First-principles data

| Crystal | Case | Functional | Remark | 1σ spread over 35 sites of the initial-state O 1s core-level shift, site-averaged over O atoms within 4 Å of the defect, relative to those atoms without the defect [eV] |
|---|---|---|---|---|
| non-crystalline In-Zn oxide of metal composition In:Zn = 2:1 | O vacancy (charge +2) | r2SCAN | not checked against measurements; a learned potential made the glass; with the core hole its sign may differ; some sites aren't minima in HSE06; some sites include a lasting rearrangement of the glass | 0.14 |